HSE06 hybrid DFT gives K2Au2PuTe4 (space group C2/m, #12) a calculated band gap of 0.0 eV. r2SCAN+U gives Sc2GaVO6 (space group R3, #146) a calculated band gap of 1.6 eV. HSE06 hybrid DFT gives NiS6F2 (space group C2/m, #12) a calculated band gap of 2.3 eV. r2SCAN+rVV10 predicts that CsTlSiSeS2 (space group C2/m, #12) has a calculated band gap of 2.7 eV.